formula, symmetry, system, method, remark, result
TiPtSi, P6̄2m, -, r2SCAN, -, density 10.13 g/cc; mean nearest-neighbour distance 2.492 Å; unit cell dimension a 6.382 Å; lattice constant c 3.778 Å; shortest interatomic distance involving Pt 2.394 Å
Hf₄LiCu, Cmmm, -, HSE06, -, density of states within about 0.2 eV of the Fermi energy 0.482 states/eV per atom
ZnAl₂SnAs₄, I4̄2m, -, DD-r2SCANH, -, computed minimum direct energy gap 1.710 eV
Ba₂AuSb, Amm2, -, SCAN, -, density of states within about 0.2 eV of the Fermi energy 0.265 states/eV per atom; average band velocity magnitude at EF 2.274 10⁵ m/s
Na₂SrSnBr₆, R3, -, r2SCAN+SOC, -, volume 33.2 Å^3/atom
Cd2MnS3, P63mc, +2% biaxial strain in the (11-20) plane, PET-OMat-S (machine-learned potential), not the ground state, lowest optical-branch frequency at the BZ center (negative for an imaginary mode) 25.66 cm-1
La4AsPI4, C2/m, -, rVV10, without LO-TO splitting, ω_max(Γ) 247 cm-1
HfZrTiS₆, Cm, -1.2% strain applied along the [010] axis, PET-OMAD-S+D3(BJ) (machine-learned potential), -, strain energy Es 1.127 meV atom⁻¹; applied uniaxial stress (σ > 0 for tension) -1.576 GPa
Ca₂PtP, Amm2, -, r2SCAN, -, formation energy -1.10 eV per atom
Ba₄Si₂SeS₇, P1, -, PBEsol+D3(BJ), doubtful: it includes the strain energy of another functional's geometry, formation energy -1.86 eV per atom
Ag5Sn, P-62m, -, HSE06, without LO-TO splitting, ω_max(Γ) 152 cm-1
Sc₂GeSe, R3̄m, shear strain of +3.38% between the [0001] and [11̄00] directions, LDA, -, density of states within about 0.2 eV of the Fermi energy 0.251 states/eV per atom; average band velocity magnitude at EF 5.047 10⁵ m/s; strain energy Es 5.375 meV atom⁻¹; stress in shear 2.645 GPa